cubic titanium monocarbide (TiC) (space group Fm-3m), interstitial boron (B_{i}) diffusion, in 1 bar B2H6 + 1 bar H2, dilute limit assumed, compound phases excluded / r2SCAN + harmonic transition-state theory (remark: not checked against measurements) / log₁₀ of the permeability Φ (atoms m⁻¹ s⁻¹) at 100 °C: -15.5 / log₁₀ of the permeability Φ (atoms m⁻¹ s⁻¹) at 400 °C: 3.7 / log₁₀ of the permeability Φ (atoms m⁻¹ s⁻¹) at 800 °C: 12.7
m-hafnium dioxide, hydrogen incorporated on the oxygen sublattice (HO), O site with CN = 3, q = +1, defect conc. 1E20/cm3, excl. free-carrier scattering / r2SCAN + T-matrix and Boltzmann transport (remark: this method missed its lab check on dopants that give free carriers; the defect's scattering is probably a little low; the host's anharmonic force constants fit less well than usual) / defect contribution to the mean phonon scattering rate at 1.5 THz: 1.2 ns⁻¹ / defect contribution to the mean phonon scattering rate at 2 THz: 4.6 ns⁻¹ / defect contribution to the mean phonon scattering rate at 3 THz: 18 ns⁻¹ / defect contribution to the mean phonon scattering rate at 4 THz: 26 ns⁻¹ / defect contribution to the mean phonon scattering rate at 6 THz: 45 ns⁻¹ / defect contribution to the mean phonon scattering rate at 8 THz: 57 ns⁻¹
I atom transfer from adsorbed SiBrI to the Si-terminated NbSi2(10-12) surface, leaving SiBr* / r2SCAN+rVV10//rev-vdW-DF2 (remark: the same calculation in rev-vdW-DF2 missed its lab check; the saddle has no imaginary mode on a rigid slab; the surface itself rearranges; the top lies below the separated reactants or products) / forward barrier Ea,fwd, referenced to the adsorbed reactant: -0.16 eV
dissociation of adsorbed CH2C(O)O into adsorbed CHC(O)O and H on Ru(10-15) / RPBE//rev-vdW-DF2 / forward barrier Ea,fwd, referenced to the adsorbed reactant: 0.99 eV
hydrogen interstitial in melt-quenched amorphous InGaZnO4 (3 K/ps), -1 charge state, H–Zn and H–Ga bond lengths 1.59 and 1.74 Å, shortest H···O distance 2.36 Å / r2SCAN (remark: a learned potential made the glass; this method's wavenumbers just missed their lab check) / ω_max of H (harmonic): 1902 cm⁻¹ / net Bader charge of H: -0.45 e
hydroxylated α-Al2O3(0001) with a bridging OH density of 15.3 nm⁻², loss peak (mostly the O-H stretch of OH bonded to two Al; the higher in wavenumber of 2 such) in the infrared difference spectrum (after less before, reacting groups only, field normal to the surface, 20 cm-1 line width) of the step O-H* + Hf(OMe)4 → O-Hf(OMe)3* + MeOH, A_cell = 1.4 nm² / r2SCAN+rVV10 (remark: such values missed their lab check in r2SCAN+rVV10; the product may have lower forms) / harmonic wavenumber: 3864 cm⁻¹
an isolated pair of neutral Na and Mo atoms, lowest electronic state found, the interaction energy over the bare nuclei's repulsion / scalar-relativistic r2SCAN (remark: not checked against measurements) / ratio of the interatomic potential to the unscreened nuclear Coulomb repulsion at 1.8 Å: 0.00117 / ratio of the interatomic potential to the unscreened nuclear Coulomb repulsion at 2 Å: 0.000618 / ratio of the interatomic potential to the unscreened nuclear Coulomb repulsion at 2.2 Å: 0.000268 / ratio of the interatomic potential to the unscreened nuclear Coulomb repulsion at 2.4 Å: 3.74e-05 / ratio of the interatomic potential to the unscreened nuclear Coulomb repulsion at 2.6 Å: -0.000114
ZrO2 in the tetragonal P42/nmc phase, εxx = εyy = +2% referred to the polar phase's (001) plane, this phase's own lowest-energy orientation / r2SCAN+rVV10 (remark: this method missed its lab check; the tetragonal cell is distorted, and is tetragonal only on average) / mean static relative permittivity at constant strain: 18.6 / ε⊥ at constant strain (4-fold axis in-plane): 20.3 / smallest principal static relative permittivity, strain-clamped: 14.6 / intermediate principal clamped static permittivity ε^S: 20.1 / maximum principal static dielectric constant, strain-clamped: 21.0
elemental silicon (Si), vacancy–hydrogen complex (V_{Si}–H_{i}), charge 0, spin 1/2, about Cs symmetry, nucleus: Si with 4 Si at 2.36 Å, 5.9 Å from the atom with the most spin, mean of 2 alike / r2SCAN on HSE06 geometries (remark: the isotropic part lacks core polarization) / isotropic ²⁹Si hyperfine parameter A_iso: -13.6 MHz / anisotropic ²⁹Si hyperfine constant b (A∥ = a + 2b): -2.04 MHz
polar o-HfO2 with 6.25% of the cations replaced by La and 1.56% of the O sites left vacant as compensation, (111) layer strained biaxially by -2%, random alloy modelled by a single Hf30La2O63 SQS, no domain walls, long axis as 1 and polarization direction as 3, fluorite taken as the nonpolar reference / r2SCAN+rVV10 (remark: not checked against measurements) / elastic tensor component C11: 411 GPa / elastic tensor component C22: 374 GPa / elastic tensor component C33: 381 GPa / elastic tensor component C23: 128 GPa / elastic tensor component C13: 134 GPa / elastic tensor component C12: 165 GPa
Rh(111) with one Rh atom 4.3 Å below the surface replaced by Zn / BEEF-vdW on rescaled rev-vdW-DF2 geometries (remark: the same calculation in rev-vdW-DF2 missed its lab check on pure metals) / substitutional energy of Zn at the Rh site (μ_Zn and μ_Rh from the pure solids): -0.33 eV
a-In–Ga–Zn–O with cation ratio In:Ga:Zn = 3:2:1, In atom (bonded to 5 O; to 6 O without the defect; 2.38 Å from the defect) at an O vacancy (charge +2; the missing O was bonded to 4 In; nearest metals In at 2.4 Å, In at 2.6 Å, In at 2.6 Å, In at 2.7 Å and Ga at 3.8 Å) / LAK on r2SCAN geometries (remark: such values missed their lab check, which had only other elements; a learned potential made the glass) / ¹¹⁵In C_Q: 248 MHz